First-principles data

PET-OMat-S+D3(BJ) (machine-learned potential) predicts that ordered W0.5Mo0.5SSe (space group Pm, monoclinic) has a bulk modulus B of 61 GPa. Stillinger-Weber (force field) predicts that ZnHg8S3Te6 (space group P31m, trigonal) has a bulk modulus B of 51 GPa. SevenNet-0 (machine-learned potential) predicts that ordered PdSn0.5Ge0.5 (space group Pmn2_1, orthorhombic) has a bulk modulus B of 104 GPa. PET-MAD-S 1.6 (machine-learned potential) predicts that TiWCN (space group P3m1) has a bulk modulus B of 266 GPa. PET-OMat-S (machine-learned potential) gives ordered InP0.25Sb0.25As0.5 (space group Pmm2, orthorhombic) a bulk modulus B of 46 GPa. PET-OMat-S+D3(BJ) (machine-learned potential) gives ordered Mg0.2Cd0.4Zn0.4Te (space group R3m, rhombohedral) a bulk modulus B of 42 GPa. MACE-MPA-0 (machine-learned potential) predicts that ordered HfGe0.5Si1.5N4 (space group Pm, monoclinic) has a bulk modulus B of 153 GPa. CHGNet 0.3.0 (machine-learned potential) gives NaCl-type hafnium carbide a bulk modulus B of 238 GPa. Experiment gives HfC (Fm-3m) a bulk modulus of 241 GPa (298 K).